Q: What does binary-encounter-Bethe (BEB) theory on Hartree-Fock orbitals with an ωB97M-V threshold give for gaseous MoF3(NH2) (name: amidotrifluoromolybdenum) (remark: not checked against measurements; Hartree-Fock's electronic state may differ from DFT's)?
A: The maximum total electron ionization cross section σ_max is 8.93 Å² and the energy of the electron-impact ionisation cross-section maximum is 107 eV.

Q: What does binary-encounter-Bethe (BEB) theory on Hartree-Fock orbitals with an ωB97M-V threshold give for gaseous Si(O)Me2 (name: dimethyloxosilicon) (remark: not checked against measurements)?
A: The maximum total electron ionization cross section σ_max is 9.98 Å² and the energy of the electron-impact ionisation cross-section maximum is 78 eV.

Q: What does binary-encounter-Bethe (BEB) theory on Hartree-Fock orbitals with an ωB97M-V threshold give for gaseous GaCl2(NMe2) (name: dichloro(dimethylamido)gallium) (remark: not checked against measurements)?
A: The maximum total electron ionization cross section σ_max is 16.0 Å² and the energy of the electron-impact ionisation cross-section maximum is 76 eV.

Q: What does binary-encounter-Bethe (BEB) theory on Hartree-Fock orbitals with an ωB97M-V threshold give for gaseous FeF (name: iron monofluoride) (remark: not checked against measurements; Hartree-Fock's electronic state may differ from DFT's; a ground state's spin is unsure)?
A: The maximum total electron ionization cross section σ_max is 4.37 Å² and the energy of the electron-impact ionisation cross-section maximum is 94 eV.

Q: What does binary-encounter-Bethe (BEB) theory on Hartree-Fock orbitals with an ωB97M-V threshold give for gaseous Fe(acac)2 (name: bis(acetylacetonato)iron) (remark: not checked against measurements; Hartree-Fock's electronic state may differ from DFT's)?
A: The maximum total electron ionization cross section σ_max is 30.9 Å² and the energy of the electron-impact ionisation cross-section maximum is 84 eV.

Q: What does binary-encounter-Bethe (BEB) theory on Hartree-Fock orbitals with an ωB97M-V threshold give for gaseous SiMe2(NMe2)2 (name: bis(dimethylamino)dimethylsilane) (remark: not checked against measurements)?
A: The maximum total electron ionization cross section σ_max is 24.3 Å² and the energy of the electron-impact ionisation cross-section maximum is 74 eV.

Q: What does binary-encounter-Bethe (BEB) theory on Hartree-Fock orbitals with an ωB97M-V threshold give for gaseous GaF3(C2H4) (name: (ethylene)trifluorogallium) (remark: not checked against measurements)?
A: The maximum total electron ionization cross section σ_max is 9.56 Å² and the energy of the electron-impact ionisation cross-section maximum is 106 eV.

Q: What does binary-encounter-Bethe (BEB) theory on Hartree-Fock orbitals with an ωB97M-V threshold give for gaseous Se(NMe2)(OH) (name: (dimethylamido)(hydroxo)selenium) (remark: not checked against measurements)?
A: The maximum total electron ionization cross section σ_max is 13.0 Å² and the energy of the electron-impact ionisation cross-section maximum is 76 eV.

Q: What does binary-encounter-Bethe (BEB) theory on Hartree-Fock orbitals with an ωB97M-V threshold give for gaseous Ta(NEt2)3 (name: tris(diethylamido)tantalum) (remark: not checked against measurements; Hartree-Fock's electronic state may differ from DFT's)?
A: The maximum total electron ionization cross section σ_max is 45.2 Å² and the energy of the electron-impact ionisation cross-section maximum is 72 eV.

Task: estimate the binary-encounter-Bethe (BEB) theory on Hartree-Fock orbitals with an ωB97M-V threshold result for gaseous CoCp(OH2) (name: aqua(cyclopentadienyl)cobalt) (remark: not checked against measurements; Hartree-Fock's electronic state may differ from DFT's).
Answer: maximum total electron ionization cross section σ_max 17.4 Å² and energy of the electron-impact ionisation cross-section maximum 82 eV

Task: estimate the binary-encounter-Bethe (BEB) theory on Hartree-Fock orbitals with an ωB97M-V threshold result for gaseous NiCl(NH2) (name: amidochloronickel) (remark: not checked against measurements; its ionization threshold is unsure; Hartree-Fock's electronic state may differ from DFT's).
Answer: maximum total electron ionization cross section σ_max 8.56 Å² and energy of the electron-impact ionisation cross-section maximum 78 eV

Q: What does binary-encounter-Bethe (BEB) theory on Hartree-Fock orbitals with an ωB97M-V threshold give for gaseous Ru(NH2)2 (name: diamidoruthenium) (remark: not checked against measurements; Hartree-Fock's electronic state may differ from DFT's; a ground state's spin is unsure)?
A: The maximum total electron ionization cross section σ_max is 11.1 Å² and the energy of the electron-impact ionisation cross-section maximum is 76 eV.

Task: estimate the binary-encounter-Bethe (BEB) theory on Hartree-Fock orbitals with an ωB97M-V threshold result for gaseous InMe2(O2CH) (name: (formato)dimethylindium) (remark: not checked against measurements).
Answer: maximum total electron ionization cross section σ_max 13.9 Å² and energy of the electron-impact ionisation cross-section maximum 85 eV

Q: What does binary-encounter-Bethe (BEB) theory on Hartree-Fock orbitals with an ωB97M-V threshold give for gaseous InBr3(CO) (name: tribromo(carbonyl)indium) (remark: not checked against measurements)?
A: The maximum total electron ionization cross section σ_max is 17.6 Å² and the energy of the electron-impact ionisation cross-section maximum is 68 eV.

Q: What does binary-encounter-Bethe (BEB) theory on Hartree-Fock orbitals with an ωB97M-V threshold give for gaseous GeOF2 (name: difluorooxogermanium)?
A: The maximum total electron ionization cross section σ_max is 5.73 Å².

Task: estimate the binary-encounter-Bethe (BEB) theory on Hartree-Fock orbitals with an ωB97M-V threshold result for gaseous SiCl2(NMe2) (name: dichloro(dimethylamido)silicon) (remark: not checked against measurements).
Answer: maximum total electron ionization cross section σ_max 16.3 Å² and energy of the electron-impact ionisation cross-section maximum 72 eV

Task: estimate the binary-encounter-Bethe (BEB) theory on Hartree-Fock orbitals with an ωB97M-V threshold result for gaseous PdCp(allyl) (name: (allyl)(cyclopentadienyl)palladium) (remark: not checked against measurements; Hartree-Fock's electronic state may differ from DFT's).
Answer: maximum total electron ionization cross section σ_max 23.7 Å² and energy of the electron-impact ionisation cross-section maximum 76 eV

Q: What does binary-encounter-Bethe (BEB) theory on Hartree-Fock orbitals with an ωB97M-V threshold give for gaseous FeF2 (name: iron difluoride) (remark: not checked against measurements; Hartree-Fock's electronic state may differ from DFT's)?
A: The maximum total electron ionization cross section σ_max is 4.94 Å² and the energy of the electron-impact ionisation cross-section maximum is 125 eV.

Task: estimate the binary-encounter-Bethe (BEB) theory on Hartree-Fock orbitals with an ωB97M-V threshold result for gaseous Zr(SMe)4 (name: tetrakis(methanethiolato)zirconium) (remark: not checked against measurements; Hartree-Fock's electronic state may differ from DFT's).
Answer: maximum total electron ionization cross section σ_max 30.3 Å² and energy of the electron-impact ionisation cross-section maximum 66 eV

Q: What does binary-encounter-Bethe (BEB) theory on Hartree-Fock orbitals with an ωB97M-V threshold give for gaseous Bi(OH) (name: hydroxobismuth) (remark: not checked against measurements)?
A: The maximum total electron ionization cross section σ_max is 6.61 Å² and the energy of the electron-impact ionisation cross-section maximum is 61 eV.

Q: What does binary-encounter-Bethe (BEB) theory on Hartree-Fock orbitals with an ωB97M-V threshold give for gaseous GeH(vinyl) (name: hydrido(vinyl)germanium) (remark: not checked against measurements)?
A: The maximum total electron ionization cross section σ_max is 9.25 Å² and the energy of the electron-impact ionisation cross-section maximum is 61 eV.

Q: What does binary-encounter-Bethe (BEB) theory on Hartree-Fock orbitals with an ωB97M-V threshold give for gaseous RuH2(CO) (name: carbonyldihydridoruthenium) (remark: not checked against measurements; Hartree-Fock's electronic state may differ from DFT's)?
A: The maximum total electron ionization cross section σ_max is 9.58 Å² and the energy of the electron-impact ionisation cross-section maximum is 78 eV.

Task: estimate the binary-encounter-Bethe (BEB) theory on Hartree-Fock orbitals with an ωB97M-V threshold result for gaseous LaCl2(OiPr) (name: dichloro(isopropoxo)lanthanum) (remark: not checked against measurements; Hartree-Fock's electronic state may differ from DFT's).
Answer: maximum total electron ionization cross section σ_max 20.5 Å² and energy of the electron-impact ionisation cross-section maximum 74 eV

Task: estimate the binary-encounter-Bethe (BEB) theory on Hartree-Fock orbitals with an ωB97M-V threshold result for gaseous CuCp(thf) (name: (cyclopentadienyl)(tetrahydrofuran)copper) (remark: not checked against measurements; Hartree-Fock's electronic state may differ from DFT's).
Answer: maximum total electron ionization cross section σ_max 24.9 Å² and energy of the electron-impact ionisation cross-section maximum 84 eV

Q: What does binary-encounter-Bethe (BEB) theory on Hartree-Fock orbitals with an ωB97M-V threshold give for gaseous C2F3Br (name: bromotrifluoroethylene) (remark: not checked against measurements)?
A: The maximum total electron ionization cross section σ_max is 9.13 Å² and the energy of the electron-impact ionisation cross-section maximum is 94 eV.

Q: What does binary-encounter-Bethe (BEB) theory on Hartree-Fock orbitals with an ωB97M-V threshold give for gaseous Ir(thd) (name: (2,2,6,6-tetramethyl-3,5-heptanedionato)iridium) (remark: not checked against measurements; Hartree-Fock's electronic state may differ from DFT's)?
A: The maximum total electron ionization cross section σ_max is 36.3 Å² and the energy of the electron-impact ionisation cross-section maximum is 77 eV.

Q: What does binary-encounter-Bethe (BEB) theory on Hartree-Fock orbitals with an ωB97M-V threshold give for gaseous IrCl3 (name: iridium trichloride) (remark: not checked against measurements; Hartree-Fock's electronic state may differ from DFT's)?
A: The maximum total electron ionization cross section σ_max is 13.4 Å² and the energy of the electron-impact ionisation cross-section maximum is 76 eV.

Task: estimate the binary-encounter-Bethe (BEB) theory on Hartree-Fock orbitals with an ωB97M-V threshold result for gaseous HfCl4(CO) (name: carbonyltetrachlorohafnium) (remark: not checked against measurements; Hartree-Fock's electronic state may differ from DFT's).
Answer: maximum total electron ionization cross section σ_max 17.7 Å² and energy of the electron-impact ionisation cross-section maximum 76 eV

Task: estimate the binary-encounter-Bethe (BEB) theory on Hartree-Fock orbitals with an ωB97M-V threshold result for gaseous Mo(NtBu)2Cl (name: bis(tert-butylimido)chloromolybdenum) (remark: not checked against measurements; Hartree-Fock's electronic state may differ from DFT's).
Answer: maximum total electron ionization cross section σ_max 31.5 Å² and energy of the electron-impact ionisation cross-section maximum 76 eV

Q: What does binary-encounter-Bethe (BEB) theory on Hartree-Fock orbitals with an ωB97M-V threshold give for gaseous WF3(OH) (name: trifluoro(hydroxo)tungsten) (remark: not checked against measurements; Hartree-Fock's electronic state may differ from DFT's)?
A: The maximum total electron ionization cross section σ_max is 8.45 Å² and the energy of the electron-impact ionisation cross-section maximum is 108 eV.

Q: What does binary-encounter-Bethe (BEB) theory on Hartree-Fock orbitals with an ωB97M-V threshold give for gaseous InCl3(AsH3) (name: (arsine)trichloroindium) (remark: not checked against measurements)?
A: The maximum total electron ionization cross section σ_max is 17.2 Å² and the energy of the electron-impact ionisation cross-section maximum is 70 eV.

Q: What does binary-encounter-Bethe (BEB) theory on Hartree-Fock orbitals with an ωB97M-V threshold give for gaseous TaHF4 (name: tetrafluorohydridotantalum) (remark: not checked against measurements; Hartree-Fock's electronic state may differ from DFT's)?
A: The maximum total electron ionization cross section σ_max is 7.31 Å² and the energy of the electron-impact ionisation cross-section maximum is 118 eV.